tetragonal ordered In0.25Ga0.25Al0.5N (space group No. 82), neutral In-on-Ga antisite defect, relative to the pure elements, supercell of 40 atoms | r2SCAN+D3(BJ) | defect formation energy 1.22 eV